Task: estimate the r2SCAN meta-GGA result for LiP5 (space group Pna21, No. 33).
Answer: highest polar LO phonon frequency 495 cm^-1